Computed values

- amorphous SiO2 with 4.1 OH per nm², reaction O-H* + Hf(NMe2)4 → O-Hf(NMe2)3* + HNMe2 (Hf(NMe2)4 = tetrakis(dimethylamido)hafnium) at a full inhibitor layer of 1,3-dimethylimidazol-2-ylidene (bound by IMe + H* → C5H9N2*; 0.7 per nm²), 1.45 nm² cell: ωB97M-V//r2SCAN+rVV10 (remark: not checked against measurements; from a constrained structure, not a true saddle; one patch of a glass that a learned potential made; the slab has a lower form) ΔE‡ relative to the separated reactants -0.93 eV, ΔE‡ (from the adsorbed state) 0.54 eV
- bare (110) face of molybdenum, reaction MoO2Cl2 → MoOCl2* + O* at a full inhibitor layer of phenol (bound by phenol → C6H5O* + ½ H2; 2.6 per nm²), in-plane cell area 1.54 nm²: rev-vdW-DF2//r2SCAN+rVV10 (remark: not checked against measurements) reaction energy before product desorption, relative to the separated reactants -1.21 eV
- O vacancy near the SiO2/polar-GaN interfaces, 4.4 Å deep in a-SiO2 on Ga-face GaN (0001), interface 1, 2 Si neighbours: HSE06 (remark: one site in one model; the defect moves or rebonds away from this site) integrated spin density in charge state +2 0.00 μ_B, shortest distance between Si atoms on opposite sides of the vacancy, charge state +2 3.18 angstrom
- clean Si(001)-2x1, Ge top layer, reaction GeH4(g) → GeH3* + H* (dissociative adsorption) at the two atoms of one dimer (bare Ge and bare Ge), in-plane supercell area 2.36 nm²: transition-state theory on r2SCAN+rVV10 (remark: this method missed its lab check on barriers) log10 k (s⁻¹) for barrier crossing from the adsorbed state, 800 °C 9.3, log10 k (s⁻¹) for barrier crossing from the adsorbed state, 1000 °C 9.7
- cubic gallium phosphide, C substituting for Ga (C_Ga), +1 charge state, 1 × 10²⁰ defects per cm³, at 300 K within the relaxation time approximation, excluding scattering by free carriers: HSE06 (partly with r2SCAN force constants) + T-matrix and Boltzmann transport (remark: the same calculation in r2SCAN missed its lab check on dopants that give free carriers; the defect's scattering is probably a little low) frequency at which the cumulative κL reaches 50% of its total 1.8 THz, phonon mean free path (MFP) at which cumulative κ reaches 50% of the total 680 nm
- a 3-atom Rh cluster on bare NiAl(110), lowest form found, unreacted with the surface: RPBE (remark: the same calculation in r2SCAN+rVV10 missed its lab check) Eb = [n E_adatom/slab − E_cluster/slab − (n − 1) E_slab]/n 0.26 eV, energy to remove one atom from the cluster as an isolated adatom 0.51 eV, formation energy per atom relative to the bulk metal 0.62 eV, average binding energy per atom of the supported cluster, free-atom reference (positive = bound) 4.36 eV
- ZnMe2 adsorbed on bare W(110), 0.88 intact molecules per nm²: r2SCAN+rVV10 (remark: at best metastable, as a reacted form is lower in r2SCAN+rVV10) E_def(surface) 0.18 eV, deformation energy of the adsorbate 0.61 eV, adsorbate-surface interaction energy E_int at the adsorbed geometry -2.53 eV, nonlocal correlation contribution to the adsorption energy (dispersion) -0.46 eV
- gas-phase dissociative ionization e⁻ + InCl2(NEt2) → InCl(NEt2)⁺ + Cl + 2 e⁻: B2GP-PLYP-D3(BJ)//ωB97X-D3(BJ) (remark: not checked against measurements) thermodynamic threshold energy at 0 K 10.54 eV
- non-crystalline In–Ga–Zn oxide with [In]:[Ga]:[Zn] = 2:1:1, O atom (neighbours Ga at 1.82 Å (which has 4 O), Zn at 2.02 Å (5 O), In at 2.14 Å (6 O); 2.63 Å from the defect) at an O vacancy holding one H (charge -1; as H on metal; the missing O was bonded to 1 In, 1 Ga and 1 Zn; nearest metals Zn at 1.9 Å, In at 2.2 Å, Ga at 2.4 Å, Ga at 3.0 Å and Ga at 3.4 Å): r2SCAN (remark: not checked against measurements; a learned potential made the glass; metals trap two of the electrons, and in HSE06 such forms are almost never as stable as charge +1; includes a lasting rearrangement of the glass; without the cell's charged background, about 0.2 eV higher per unit of positive charge; with the core hole its sign may differ) initial-state O 1s core-level binding energy shift relative to the O average in the defect-free film -0.35 eV, initial-state O 1s core-level binding energy shift relative to the same atom in the defect-free structure -0.53 eV
- polar orthorhombic (Pca21) HfO2 with Nd on 6.25% of the cation sites and compensating vacancies on 1.56% of the O sites, (001) film at -2% biaxial strain, one quasi-random Hf30Nd2O63 cell: r2SCAN+rVV10 volume per cation 32.78 Å³, ⟨δ_polar⟩ of the anions from fluorite sites 0.290 angstrom, average in-plane stress (positive = tensile, negative = compressive) -9.6 GPa
- NH2/NH-terminated a-Si3N4 (4.3 NH2 nm⁻², 4.3 NH nm⁻²), surface Si atom (bonded to 3 N, and to N of the adsorbate; 1.4 Å below the adsorbate-free surface's top heavy atom) beside intact adsorbed Sn(NMe2)4, surface coverage 0.86 nm⁻²: r2SCAN on r2SCAN+rVV10 geometries (remark: one small patch, and a learned potential made the glass; the surface is metastable, as it has a lower form; partly dissociated, with a bond stretched by over 18%; a bond of the surface opens) ground-state q_Bader(Si) 3.05 e, Bader charge on Si in the core-hole state, including the charge of the hole 2.94 e
- reaction Ru(CH2CHCH2)(CH2CCH2)(cod)* → Ru(CH2CHCH2)(cod)* + CH2CCH2* on Ru(0001), cod: 1,5-cyclooctadiene: harmonic transition-state theory on r2SCAN+rVV10//rev-vdW-DF2 (remark: the same calculation in rev-vdW-DF2 missed its lab check on barriers; the barrier may be far too high, as the path may not begin at the reactant's lowest pose) log10(k_rev/s⁻¹) at 300 °C, per site at unit coverages 3.4